PBEsol predicts that the (100) surface of Co2Ge3O8 (space group C2/m) (4.8 Å film) has a largest spin moment on one atom of 2.333 μB. PBEsol predicts that the (010) surface of FeTa2O6 (space group C2/m) (3.8 Å film) has a largest spin moment on one atom of 3.302 μB. vdW-DF-cx gives ZnMn₃O₇ (space group No. 148) (remark: not the ground state) a largest spin moment on one atom of 2.701 μB. r²SCAN predicts that a Tl₂ReCl₂Br₄(110) slab (space group No. 12) (11.5 Å thin film) (remark: not the ground state) has a largest spin moment on one atom of 2.030 μB.